Computed values

DFT (PBEsol) predicts that CaZrCo2 in P4/mmm (at the lattice parameters of CaZrIr2) has a net magnetic moment μ of 0.14 μB per atom.
LAK predicts that VPd3 in Pm-3m (uniaxial [111] strain of +1.5%) (remark: not the ground state; doubtful) has a net magnetic moment μ of 0.38 μB per atom.
AM05 predicts that La2FeZnO6 in R-3 (5 GPa) has a net magnetic moment μ of 0.20 μB per atom.
optB88-vdW predicts that Fe4BiAs in Imma has a net magnetic moment μ of 1.63 μB per atom.